First-principles data

Formula, Space group, Case, Method, Remark, Result
Ba₂Al₂O₅, No. 123, -, PBEsol, -, lowest zone-center optical phonon frequency (negative if imaginary) 105.7 1/cm
CoPt₆Pd₅, No. 65, -, PET-OMat-S (machine-learned potential), -, lowest zone-center optical phonon frequency (negative if imaginary) 73.63 1/cm
In₂Ga₃Al₃As₈, No. 156, -, PET-OMat-S (machine-learned potential), -, lowest zone-center optical phonon frequency (negative if imaginary) 26.03 1/cm
Y₃CuSe₆, No. 2, -, PBEsol, -, lowest zone-center optical phonon frequency (negative if imaginary) -25.14 1/cm
Na₂LaScTe₄, No. 10, -, PBEsol, -, lowest zone-center optical phonon frequency (negative if imaginary) 45.19 1/cm
indium tellurate, No. 64, -, MACE-MPA-0+D3(BJ) (machine-learned potential), -, lowest zone-center optical phonon frequency (negative if imaginary) -120.4 1/cm
Ca2MnO3Br, P4/nmm, -, rVV10, not the ground state, lowest zone-center optical phonon frequency (negative if imaginary) 23.98 1/cm
Zr4N2O5, I4cm, +1% biaxial strain in the (110) plane, PBEsol, -, lowest zone-center optical phonon frequency (negative if imaginary) 124.5 1/cm; average electronic part of the relative permittivity 6.588; directionally averaged long-wavelength refractive index 2.567
Cr₂CoGe, No. 123, -, rVV10, -, lowest zone-center optical phonon frequency (negative if imaginary) 120.9 1/cm
Hf₂BAs, No. 63, -, HSE06, -, lowest zone-center optical phonon frequency (negative if imaginary) 65.25 1/cm
Ti₆Cd₂C, No. 225, -, MACE-MPA-0 (machine-learned potential), -, lowest zone-center optical phonon frequency (negative if imaginary) 97.85 1/cm
C₁₄H₁₂N₂S₄, No. 2, -, rVV10, -, lowest zone-center optical phonon frequency (negative if imaginary) 57.79 1/cm
SnBiSe₃, No. 148, -, PET-OMAD-S+D3(BJ) (machine-learned potential), -, lowest zone-center optical phonon frequency (negative if imaginary) 29.38 1/cm
Y5Sn3N8, R-3m, -, PET-MAD-S 1.6 (machine-learned potential), -, lowest zone-center optical phonon frequency (negative if imaginary) -26.47 1/cm
FeGaAl, No. 107, -, PBEsol, -, lowest zone-center optical phonon frequency (negative if imaginary) 216.1 1/cm
Hf₃Ti₂In₃, No. 71, -, PET-MAD-S 1.6 (machine-learned potential), -, lowest zone-center optical phonon frequency (negative if imaginary) 73.03 1/cm
Ti₂IrPtNi₂Al₂, No. 115, -, PET-OMat-S (machine-learned potential), -, lowest zone-center optical phonon frequency (negative if imaginary) -36.16 1/cm
wurtzite cadmium monoxide, -, -1% uniaxial strain parallel to [112̄0], PET-OMat-S (machine-learned potential), -, lowest zone-center optical phonon frequency (negative if imaginary) 65.20 1/cm
V₂Ni, No. 140, -, PET-OMat-S (machine-learned potential), -, lowest zone-center optical phonon frequency (negative if imaginary) 148.9 1/cm
HgCu5, P-62m, -, HISS, -, lowest zone-center optical phonon frequency (negative if imaginary) 90.22 1/cm
Ba₄Zn₃Al, No. 25, -, PET-OMAD-S (machine-learned potential), -, lowest zone-center optical phonon frequency (negative if imaginary) 27.54 1/cm
TaTi₂, No. 227, -, PET-OMat-S (machine-learned potential), -, lowest zone-center optical phonon frequency (negative if imaginary) -96.16 1/cm
GaAl₄As₄Sb, No. 119, -, PBEsol, -, lowest zone-center optical phonon frequency (negative if imaginary) 55.89 1/cm
C15 ZrCo₂, No. 227, "+1.5% (001) biaxial strain, out-of-plane dimension fixed", PBEsol, -, lowest zone-center optical phonon frequency (negative if imaginary) 102.0 1/cm
Al₂STe₂, No. 44, -, PBEsol, -, lowest zone-center optical phonon frequency (negative if imaginary) 70.62 1/cm
SnSbSe2, P21/m, -, SevenNet-l3i5 (machine-learned potential), -, lowest zone-center optical phonon frequency (negative if imaginary) 23.97 1/cm
HgZn₃STe₃, No. 160, -, Stillinger-Weber (force field), -, lowest zone-center optical phonon frequency (negative if imaginary) 35.21 1/cm
niobium hemicarbide, No. 164, -, r2SCAN, -, lowest zone-center optical phonon frequency (negative if imaginary) 157.5 1/cm
Mg₄ZnTe₅, No. 166, -, PET-MAD-S 1.6 (machine-learned potential), -, lowest zone-center optical phonon frequency (negative if imaginary) 23.17 1/cm
CsCuF₄, No. 123, -, SevenNet-0 (machine-learned potential), -, lowest zone-center optical phonon frequency (negative if imaginary) 60.73 1/cm
C₁₈H₈N₄O₂, No. 12, at 4 gigapascals, HSE06+D3(BJ), -, lowest zone-center optical phonon frequency (negative if imaginary) 65.60 1/cm
BaW₂O₆, No. 162, -, PBEsol, -, lowest zone-center optical phonon frequency (negative if imaginary) 67.17 1/cm; optical reflectivity at a wavelength of 589 nm 7.388 %; optical constant n at 589 nm 1.746; absorption index k at 589 nm 0.016; optical constant n at 193 nm 1.924; absorption index k at 193 nm 0.777